MACE-MPA-0 (machine-learned potential) gives NaLi2Sc6Nb3N12 [Fmm2] a formation energy of -1.4 eV/atom. HSE06 gives Hf₈NbC₆ [C2/m] (remark: doubtful: it includes the strain energy of another functional's geometry) a formation energy of -0.9 eV/atom. r2SCAN predicts that Ca₂CuGe₂ [C2/m] has a formation energy of -0.6 eV/atom. r2SCAN gives Hf₃Ti₂TaN₆ [C2/m] a formation energy of -1.8 eV/atom. PBEsol predicts that In₅As₂P₂Sb [P1] has a formation energy of -0.2 eV/atom. BLYP gives K₄Ta₃BiO₁₂ [Im3̄m] (remark: doubtful: it includes the strain energy of another functional's geometry) a formation energy of -2.5 eV/atom. PET-MAD-S 1.6 (machine-learned potential) predicts that ZrZn2Sb [I-4m2] has a formation energy of -0.4 eV/atom. r2SCAN predicts that Mg₄CdGeS₄Te₂ [Cm] has a formation energy of -1.0 eV/atom. r2SCAN predicts that CaH₂PbO₂Br₂ [Cm] has a formation energy of -1.7 eV/atom. r2SCAN predicts that Rb2NiSb2 [Cmcm] has a formation energy of -0.4 eV/atom. PET-OMAD-S (machine-learned potential) predicts that Ag3BrI2 [Imm2] has a formation energy of -0.3 eV/atom. r2SCAN+D3(BJ)-ATM+SOC gives Cd₃SSe₂ [Cc] a formation energy of -0.8 eV/atom.